Simulation summary

Q: What does r2SCAN meta-GGA give for interstitial Ir in amorphous Al2O3 (total charge +1, sample mean over the set of cells) (remark: not checked against measurements; a learned potential made the glass; a lower path may be missing; a saddle is unconfirmed)?
A: The energy barrier to migrate 10 Å from the most stable site is 3.34 eV.